Computed values

Task: estimate the LDA on r²SCAN geometries result for 1/3[11-20](0001) slip in WC (space group P-6m2, no. 187) (remark: not checked against measurements).
Answer: γus (normal and lateral relaxation) 2903 mJ/m²

Q: What does DFT-r2SCAN give for slip by 1/2[1-10] on (111) in BAs (space group F-43m) (in the shuffle set, with 10×10²⁰ free holes per cm³) (remark: not checked against measurements)?
A: The γus (normal and lateral relaxation) is 2912 mJ/m² and the fraction of the full slip at which the generalized stacking fault energy peaks, also relaxed laterally is 0.5.

Q: What does LDA on r²SCAN geometries give for shear displacement by [10-1] across the (101) plane in TiO2 (space group P4_2/mnm, no. 136) (between atomic planes 0.76 Å apart) (remark: not checked against measurements; the crystal is soft or unstable, so it depends on the cell's height)?
A: The γus (normal and lateral relaxation) is 2198 mJ/m².

Q: What does PBEsol on r²SCAN geometries give for 1/6[-1-12](111) slip in HfC (space group Fm-3m, no. 225) (remark: not checked against measurements; this path leads to another fault)?
A: The γus (normal and lateral relaxation) is 2915 mJ/m².

Task: estimate the PBEsol on r²SCAN geometries result for 1/6[11-2](111) slip in Pb (space group Fm-3m, no. 225) (beside an intrinsic fault, as in twinning) (remark: not checked against measurements).
Answer: γus (normal relaxation only, referenced to perfect crystal) 72.0 mJ/m² and generalised planar fault energy at full slip, measured from the fault-free crystal, with relaxation restricted to the normal direction 44.7 mJ/m²

Q: What does DFT-r2SCAN give for slip by 1/3[1-100] on (0001) in Ru (space group P63/mmc) (under 2% compressive biaxial strain in the plane) (remark: not checked against measurements)?
A: The unstable SFE with out-of-plane relaxation only is 1001 mJ/m², the fractional slip displacement at the energy maximum, relaxed only along the plane normal is 0.55, the peak restoring shear stress from the GSFE curve, normal-only relaxation is 19.54 GPa and the generalised stacking fault energy at complete slip, with relaxation restricted to the normal direction is 606 mJ/m².

Task: estimate the PBEsol on r²SCAN geometries result for shear displacement by [100] across the (010) plane in TaP (space group I4_1md, no. 109) (between atomic planes 1.66 Å apart) (remark: not checked against measurements).
Answer: unstable SFE with out-of-plane relaxation only 2909 mJ/m²

Task: estimate the PBEsol on r²SCAN geometries result for 1/3[-12-10](10-10) slip in CdS (space group P6_3mc, no. 186) (between atomic planes 1.20 Å apart, between its closer planes) (remark: not checked against measurements).
Answer: γus (normal and lateral relaxation) 921 mJ/m²

Task: estimate the PBEsol on r²SCAN geometries result for shear displacement by [001] across the (100) plane in Ta (space group Im-3m, no. 229) (remark: not checked against measurements).
Answer: unstable SFE with out-of-plane relaxation only 2502 mJ/m²

Q: What does DFT-r2SCAN give for shear displacement by [0001] across the (10-10) plane in InN (space group P6_3mc, no. 186) (between atomic planes 2.05 Å apart) (remark: not checked against measurements; a relaxation didn't converge; the crystal came apart on this path, so it's no barrier to slip)?
A: The unstable SFE with out-of-plane relaxation only is 3242 mJ/m², the fractional slip displacement at the energy maximum, relaxed only along the plane normal is 0.47 and the peak restoring shear stress from the GSFE curve, normal-only relaxation is 23.20 GPa.

Q: What does PBEsol on r²SCAN geometries give for shear displacement by [0001] across the (11-20) plane in SnAu (space group P6_3/mmc, no. 194) (between atomic planes 2.18 Å apart) (remark: not checked against measurements)?
A: The unstable SFE with out-of-plane relaxation only is 516 mJ/m².

Task: estimate the LDA on r²SCAN geometries result for slip by 1/6[-1-12] on (111) in ZrC (space group Fm-3m) (remark: not checked against measurements; this path leads to another fault).
Answer: γus (normal and lateral relaxation) 2845 mJ/m²

Task: estimate the HSE06 on r²SCAN geometries result for shear displacement by [001] across the (110) plane in SnO2 (space group P4_2/mnm, no. 136) (between atomic planes 0.75 Å apart) (remark: not checked against measurements).
Answer: unstable SFE with out-of-plane relaxation only 2202 mJ/m²

Task: estimate the HSE06 on r²SCAN geometries result for 1/6[11-2](111) slip in ZnS (space group F-43m, no. 216) (in the glide set, under 3% tensile strain along the plane's normal, counting the work against that constant stress) (remark: not checked against measurements).
Answer: unstable SFE with out-of-plane relaxation only 670 mJ/m² and generalised stacking fault energy at complete slip, with relaxation restricted to the normal direction 1.1 mJ/m²

Q: What does PBEsol on r²SCAN geometries give for 1/2[1-10](111) slip in C (space group Fd-3m, no. 227) (in the shuffle set, under 2% tensile biaxial strain in the plane) (remark: not checked against measurements)?
A: The γus (normal and lateral relaxation) is 8895 mJ/m².

Q: What does PBEsol on r²SCAN geometries give for 1/2[1-10](111) slip in Ge (space group Fd-3m, no. 227) (in the shuffle set, under 3% tensile strain along the plane's normal, counting the work against that constant stress) (remark: not checked against measurements)?
A: The γus (normal and lateral relaxation) is 1079 mJ/m².